| Crystal | System | Theory | Remark | Result |
|---|---|---|---|---|
| the aqueous cleavage of the Si-O bond of Si(OH)2-O in the ring Si(OH)2O(Si(OH)2O)2 (a cluster model of strained SiO2) by HF2⁻ | 3 further explicit waters, etchant at 1 mol/L, associative path | ωB97M-V/C-PCM//B3LYP-D4 | this method missed its lab check | Gibbs energy change ΔG for forming the prereaction complex from the separated reactants at 25 °C -19.8 kJ mol⁻¹; free energy of the Si–F bond-forming transition state TS1 relative to the isolated reactants at 25 °C 28.5 kJ mol⁻¹; free energy ΔG of the reaction intermediate referenced to infinitely separated reactants (adduct, 25 °C) 27.1 kJ mol⁻¹; ΔG_TS2 (Si-O breaking + H transfer, T = 25 °C, relative to the free reactants) 23.7 kJ mol⁻¹; ΔG(separated reactants → product complex) at 25 °C -12.2 kJ mol⁻¹ |
| wet-etch step in which HF in water breaks the Ge-O bond of the SiGe cluster model GeH2(SiH3)-OH | 3 further explicit waters, etchant at 1 mol/L, associative path | ωB97M-V/SMD//B3LYP-D4 | this method missed its lab check | Gibbs energy change ΔG for forming the prereaction complex from the separated reactants at 25 °C 18.3 kJ mol⁻¹; free energy of TS1 with respect to the isolated reactants at 25 °C (Ge–F formation with 4 H transfers) 63.8 kJ mol⁻¹; free energy ΔG of the reaction intermediate referenced to infinitely separated reactants (adduct, 25 °C) 6.8 kJ mol⁻¹; ΔG(separated reactants → product complex) at 25 °C 6.5 kJ mol⁻¹ |
| aq. HO2⁻ oxidation of GeHF2-SiH3 (Ge-Si bond, cluster model for SiGe) | 3 further explicit waters, etchant at 1 mol/L, multistep oxidation | r2SCAN-D4/SMD//B3LYP-D4 | this method missed its lab check | Gibbs energy change ΔG for forming the prereaction complex from the separated reactants at 25 °C 12.5 kJ mol⁻¹; Gibbs free energy at 25 °C of adduct intermediate Int1 referenced to the infinitely separated reactants -32.1 kJ mol⁻¹; Gibbs energy of the second transition state relative to the separated reactants (Si-O forms, Ge-Si breaks and Ge-O breaks, 25 °C) 5.8 kJ/mol; ΔG(separated reactants → intermediate 2) at 25 °C (bond cleavage with no replacement) -45.6 kJ mol⁻¹; Gibbs energy of the third transition state relative to the separated reactants (Ge-O forms and O-O breaks, 25 °C) -29.6 kJ/mol; ΔG(separated reactants → product complex) at 25 °C -502.2 kJ mol⁻¹ |
| the aqueous cleavage of the Si-Si bond of Si(OSiH3)(SiH3)2-SiH3 (a cluster model of silicon under its native oxide) by HF2⁻ | 3 further explicit waters, etchant at 1 mol/L, direct path with no adduct | r2SCAN-D4/SMD//B3LYP-D4 | this method missed its lab check | Gibbs energy change ΔG for forming the prereaction complex from the separated reactants at 25 °C 30.7 kJ mol⁻¹; G_rel of TS1 (Si-F formation, Si-Si scission, H transfer, T = 25 °C, isolated reactants as zero) 97.1 kJ mol⁻¹; ΔG(separated reactants → intermediate) at 25 °C, with the bond cleaved and a new substituent on the central atom 79.7 kJ mol⁻¹; ΔG(separated reactants → product complex) at 25 °C -74.3 kJ mol⁻¹ |
| the aqueous cleavage of the Si-N bond of Si(OH)3-N(SiH3)2 (a cluster model of silicon nitride) by F⁻ with NH4⁺ | 3 further explicit waters, etchant at 1 mol/L, its parts already together, associative path | LC-ωPBE-D3(BJ)/SMD//B3LYP-D4 | this method missed its lab check | Gibbs energy change ΔG for forming the prereaction complex from the separated reactants at 25 °C 19.2 kJ mol⁻¹; free energy of the Si–F bond-forming transition state TS1 relative to the isolated reactants at 25 °C 39.5 kJ mol⁻¹; Gibbs free energy at 25 °C of adduct intermediate Int1 referenced to the infinitely separated reactants 27.2 kJ mol⁻¹; ΔG(separated reactants → TS2) at 25 °C (H transfer) 60.3 kJ mol⁻¹; relative Gibbs energy of the adduct INT2 (25 °C, separated reactants as zero) 44.9 kJ mol⁻¹; Gibbs energy of the third activated complex (breaking of the Si-N bond and transfer of H) minus that of the separated reactants at 25 °C 51.6 kJ mol⁻¹ |
| aqueous cleavage of the Si-F bond of Si(OSiH3)3-F (a cluster model of fluorinated SiO2) by H3PO4 | 3 further explicit waters, etchant at 1 mol/L, associative path | PBE0-D3(BJ)/SMD//B3LYP-D4 | this method missed its lab check | Gibbs energy change ΔG for forming the prereaction complex from the separated reactants at 25 °C 29.2 kJ mol⁻¹; free energy ΔG of the reaction intermediate referenced to infinitely separated reactants (adduct, 25 °C) 46.8 kJ mol⁻¹; ΔG_TS2 (Si-F breaking + H transfer, T = 25 °C, relative to the free reactants) 71.3 kJ mol⁻¹; ΔG(separated reactants → product complex) at 25 °C 32.3 kJ mol⁻¹ |
| aqueous Si–N bond cleavage in Si(OH)3-NHSiH3 (Si3N4 cluster model) by H2O with the assistance of NH3 | 3 further explicit waters, etchant at 1 mol/L, associative path | LC-ωPBE-D3(BJ)/SMD//B3LYP-D4 | this method missed its lab check | Gibbs energy change ΔG for forming the prereaction complex from the separated reactants at 25 °C 24.9 kJ mol⁻¹; free energy of the Si–O bond-forming transition state TS1 relative to the isolated reactants at 25 °C 61.7 kJ mol⁻¹; Gibbs free energy at 25 °C of adduct intermediate Int1 referenced to the infinitely separated reactants 55.4 kJ mol⁻¹; relative Gibbs energy of the adduct INT2 (25 °C, separated reactants as zero) 42.0 kJ mol⁻¹; ΔG(separated reactants → H-transfer TS3) at 25 °C 53.6 kJ mol⁻¹; Gibbs free energy of the third intermediate (adduct) relative to the separated reactants at 25 °C 30.5 kJ mol⁻¹ |
| germanium–hydrogen bond cleavage in GeH3-H by HF under aqueous conditions | 3 further explicit waters, etchant at 1 mol/L, direct path with no adduct | LC-ωPBE-D3(BJ)/SMD//B3LYP-D4 | this method missed its lab check | Gibbs energy change ΔG for forming the prereaction complex from the separated reactants at 25 °C 24.8 kJ mol⁻¹; transition-state Gibbs energy with respect to the separated reactants at 25 °C (Ge-F bond forming, Ge-H bond breaking, 4 hydrogen transfers) 144.8 kJ mol⁻¹; ΔG(separated reactants → product complex) at 25 °C 20.9 kJ mol⁻¹ |
| the aqueous oxidation of the Si-C bond of SiF3-CH3 (a cluster model of a low-k organosilicate) by HO2⁻ | 3 further explicit waters, etchant at 1 mol/L, multistep oxidation | DLPNO-CCSD(T)/CBS//B3LYP-D4 plus ωB97M-V/SMD solvation | this method missed its lab check | Gibbs energy change ΔG for forming the prereaction complex from the separated reactants at 25 °C 34.3 kJ mol⁻¹; free energy ΔG of the reaction intermediate referenced to infinitely separated reactants (adduct, 25 °C) -20.3 kJ mol⁻¹; Gibbs energy of the second transition state relative to the separated reactants (Si-O forms, C-O forms, Si-C breaks, O-O breaks and H transfer, 25 °C) 62.3 kJ/mol; ΔG(separated reactants → product complex) at 25 °C -391.0 kJ mol⁻¹ |
| the aqueous cleavage of the Si-Si bond of SiH2(OH)-Si(OH)3 (a cluster model of silicon) by HF | 3 further explicit waters, etchant at 1 mol/L, associative path | ωB97M-V/C-PCM//B3LYP-D4 | this method missed its lab check | Gibbs energy change ΔG for forming the prereaction complex from the separated reactants at 25 °C 16.4 kJ mol⁻¹; free energy of TS1 with respect to the isolated reactants at 25 °C (Si–F formation with 2 H transfers) 83.7 kJ mol⁻¹; Gibbs free energy at 25 °C of adduct intermediate Int1 referenced to the infinitely separated reactants 55.1 kJ mol⁻¹; Gibbs free energy of TS2 (Si–Si bond cleavage) relative to the separated reactants at 25 °C 83.6 kJ mol⁻¹; relative free energy of the bond-cleaved second intermediate bearing a new group on its center (25 °C, sum of isolated reactants set to zero) 72.5 kJ mol⁻¹; ΔG(separated reactants → product complex) at 25 °C -126.6 kJ mol⁻¹ |
| NH3-mediated hydrolytic cleavage of the silicon–hydrogen bond of SiH(SiH3)2-H (a molecular model of silicon) in water | 3 further explicit waters, etchant at 1 mol/L, associative path | r2SCAN-D4/SMD//B3LYP-D4 | this method missed its lab check | Gibbs energy change ΔG for forming the prereaction complex from the separated reactants at 25 °C 27.4 kJ mol⁻¹; ΔG at 25 °C from the separated reactants to the first transition state (Si–O bond formation with hydrogen transfer) 72.4 kJ mol⁻¹; free energy ΔG of the reaction intermediate referenced to infinitely separated reactants (adduct, 25 °C) 68.1 kJ mol⁻¹; relative Gibbs energy of TS2 (Si-H cleavage and H transfer, 25 °C, separated reactants = 0) 75.7 kJ mol⁻¹; ΔG(separated reactants → product complex) at 25 °C -36.1 kJ mol⁻¹ |
| aqueous reaction Si(NH2)3-NHSi(NH2)3 + HF + H3O⁺ (Si–N cleavage, silicon nitride cluster model) | 3 further explicit waters, etchant at 1 mol/L, its parts already together, associative path | ωB97M-V/SMD//B3LYP-D4 | this method missed its lab check | Gibbs energy change ΔG for forming the prereaction complex from the separated reactants at 25 °C -78.4 kJ mol⁻¹; free energy of the Si–F bond-forming transition state TS1 relative to the isolated reactants at 25 °C -61.0 kJ mol⁻¹; Gibbs free energy at 25 °C of adduct intermediate Int1 referenced to the infinitely separated reactants -123.4 kJ mol⁻¹; ΔG(separated reactants → TS2) at 25 °C (H transfer) -96.2 kJ mol⁻¹; relative Gibbs energy of the adduct INT2 (25 °C, separated reactants as zero) -133.2 kJ mol⁻¹; free energy of the Si–O bond-forming transition state TS3 relative to the isolated reactants at 25 °C -82.0 kJ mol⁻¹ |